Mg2B2O5 (P-1) by r²SCAN => density 2.94 g/cm³, energy above competing phases -19 meV/atom, cohesive energy 6.17 eV/atom [observed: density 2.92 g/cm³ (triclinic)]
Mn3As2 (C2/m, #12) by r²SCAN => density 6.12 g/cm³, energy above competing phases 31 meV/atom, cohesive energy 3.48 eV/atom, states at Fermi level 0.30 per eV per atom
RbTaI6 (R-3, #148) by r2SCAN+rVV10 => density 5.32 g/cm³, energy above competing phases 16 meV/atom, cohesive energy 3.06 eV/atom
Fe8Al (R-3, #148) by r²SCAN => density 7.36 g/cm³, energy above competing phases 1 meV/atom, cohesive energy 4.64 eV/atom, states at Fermi level 0.50 per eV per atom
InAsTe (Pnma) by r2SCAN+rVV10 => density 5.81 g/cm³, energy above competing phases 69 meV/atom, cohesive energy 2.98 eV/atom [observed: InAsTe (cubic): density 6.1 g/cm³ (calculated from lattice parameter, X-ray diffraction)]
wurtz-stannite Li2CdGeS4 by r²SCAN => density 3.19 g/cm³, energy above competing phases -10 meV/atom, cohesive energy 3.48 eV/atom
Pb4SnTeS4 (R3m) by r²SCAN => density 7.21 g/cm³, energy above competing phases 30 meV/atom, cohesive energy 3.43 eV/atom
InHf4S8 (R-3m) by r2SCAN+rVV10 => density 5.47 g/cm³, energy above competing phases 40 meV/atom, cohesive energy 5.79 eV/atom, states at Fermi level 0.31 per eV per atom
CaHf4Se8 (R-3m, #166) by r2SCAN+rVV10 => density 6.98 g/cm³, energy above competing phases 8 meV/atom, cohesive energy 5.52 eV/atom, states at Fermi level 0.31 per eV per atom
C49 ZrSi2 by GGA-PBEsol => density 5.00 g/cm³, energy above competing phases -75 meV/atom, states at Fermi level 0.21 per eV per atom [observed: density 4.87 g/cm³ (orthorhombic)]
BaWTeO5F2 (P21/c) by r²SCAN => density 6.17 g/cm³, energy above competing phases -13 meV/atom, cohesive energy 5.34 eV/atom
Ti4SiN2 (P63/mmc, #194) by r²SCAN => density 4.78 g/cm³, energy above competing phases 106 meV/atom, cohesive energy 6.09 eV/atom, states at Fermi level 0.54 per eV per atom
AlTi4N3 (P63/mmc, #194) by r²SCAN => density 4.81 g/cm³, energy above competing phases -23 meV/atom, cohesive energy 6.23 eV/atom, states at Fermi level 0.15 per eV per atom [observed: density 4.7 g/cm³ (413 MAX phase)]
GaNbO4 (Cmmm, #65) by r²SCAN => density 5.76 g/cm³, energy above competing phases 36 meV/atom, cohesive energy 5.97 eV/atom
CuGeAsTe (R3m, #160) by r2SCANh => density 5.78 g/cm³, energy above competing phases 56 meV/atom
Ag8IrV7F48 (P-1) by r²SCAN => density 4.31 g/cm³, energy above competing phases 0 meV/atom, cohesive energy 4.08 eV/atom